According to r²SCAN, Na3PS4 [I-43m] has a largest linear electro-optic coefficient of 3.09 pm/V, a largest EO figure of merit n³r of 23.9 pm/V, a largest electro-optic n³r normalised to the permittivity along the field of 2.15 pm/V and a n of 1.978.